1T-NbTe2 by rSCAN -> near-Fermi-level density of states (DOS, window half-width ≈ 0.4 eV) 0.560 states/eV per atom
trigonal MgCuAs(11-20) surface in P3m1, no. 156, 4.1 Å film by LDA (remark: doubtful: it includes the strain energy of another functional's geometry) -> surface formation energy 0.88 J/m2
Sc3Te4 in C2/m by HSE12 -> calculated bandgap 0.00 eV
rutile NiF2 by N12 -> calculated widest gap in the density of states around E_F 1.327 eV, calculated HOMO-LUMO energy gap ΔE_HL 1.327 eV [lab value: band gap = 9.0 eV]
triclinic MgPbSe2 in P-1, no. 2, F_i[0], 32-atom cell, from the pure elements by PBEsol -> ΔE_f -2.69 eV
tetragonal InGa2AlP4 in I-4, no. 82, Zn_Al, 1 in 5 by optPBE-vdW -> calculated widest gap in the density of states around E_F 1.711 eV, calculated HOMO-LUMO energy gap ΔE_HL 0.000 eV
tetragonal In2PBi in I-42d, no. 122, V_P[0], 32-atom cell, from the pure elements by r2SCAN (remark: doubtful) -> ΔE_f 2.26 eV
monoclinic MnSn4Te2Se3 in Cm, no. 8 by HSE06 -> calculated bandgap 0.42 eV
cubic Rh3Pt in Pm-3m, no. 221, Fe_Rh, 1 in 24 by r2SCAN (remark: doubtful) -> total magnetic moment per cell 1.36 μB
triclinic Ag5In4 in P-1, no. 2 by optPBE-vdW -> near-Fermi-level density of states (DOS, window half-width ≈ 0.2 eV) 0.324 states/eV per atom
trigonal Ni2AuCuSn4(10-10) surface in P-3m1, no. 164, 7.0 Å film by GAM (remark: doubtful: it includes the strain energy of another functional's geometry) -> surface formation energy 0.71 J/m2
orthorhombic WMoSe2Te2 in Pmm2, no. 25, I_Te (next to 3 W), 1 in 8 by rVV10 -> substitution energy E_sub 0.63 eV
orthorhombic Zn5Se2Te3 in Imm2, no. 44 by PBEsol -> minimum optical phonon frequency ω_min at the Γ point (imaginary modes negative) 44.14 cm^-1
RbKSc2As2O in I4mm by SevenNet-l3i5 (machine-learned potential) -> G_H 21.48 GPa, E_VRH 53.41 GPa, elastic modulus C11 101.2 GPa, elastic modulus C12 35.51 GPa, elastic modulus C13 14.23 GPa, elastic modulus C33 34.29 GPa
rhombohedral Sb2S2Te in R-3m, no. 166, 2D sheet, 3 layers by LDA (VWN) -> calculated bandgap 0.89 eV
V2Sn in I4/mmm, (110) surface, 6.9 Å film by r2SCAN -> surface formation energy 1.55 J/m2